Computed values

non-crystalline InGaZnO4 formed by cooling at 3 kelvin per picosecond, O atom (bonded to 3 In; 3.37 Å from the defect) at interstitial H (charge +1; as a hydroxyl; nearest metals Ga at 2.5 Å, Ga at 2.6 Å, In at 2.6 Å, In at 2.7 Å and In at 2.7 Å) | r2SCAN (remark: such values missed their lab check; a learned potential made the glass) | ¹⁷O QCC (C_Q): 4.03 MHz | quadrupole asymmetry parameter η: 0.31